{"formula": "α-cristobalite SiO2(101) with 4.9 single silanols per nm²", "case": "reaction Zn-O-H* + InMe3 → Zn-O-InMe2* + CH4 (next cycle's ligand exchange; following O-H* + ZnMe2 → O-ZnMe* + CH4 and then O-ZnMe* + H2O → O-Zn(OH)* + CH4; the grafted Zn is bonded to one O and one OH of the surface), 1.63 nm² cell", "xc": "r2SCAN+rVV10", "remark": "charges from the smooth valence density", "Bader charge of the reacting O atom at the transition state [e]": -1.25, "Bader charge of the reacting H atom at the transition state [e]": 0.49, "Bader charge of the reacting In atom at the transition state [e]": 1.34, "Bader charge of the reacting C atom at the transition state [e]": -0.37}